amorphous InGaZnO4, Zn atom (bonded to 5 O; 3.77 Å from the defect) at interstitial H (charge +1; as a hydroxyl; nearest metals In at 2.6 Å, In at 2.7 Å, Ga at 3.0 Å, Ga at 3.0 Å and Zn at 3.4 Å) by r2SCAN meta-GGA (remark: such values missed their lab check; a learned potential made the glass; the sign means little, as η is near 1) -> C_Q(⁶⁷Zn) 28.1 MHz, EFG tensor asymmetry 0.92
low quartz (SiO2), niobium on the silicon site, net spin 1 μB at charge 0 and 2 μB at charge -1 by r2SCAN meta-GGA (remark: from an extrapolated curve; such barriers missed their lab check, and real ones can be far lower) -> classical e⁻ capture barrier (CCD curve crossing, q_initial = 0) 0.06 eV, Marcus electron-capture barrier, q = 0 0.06 eV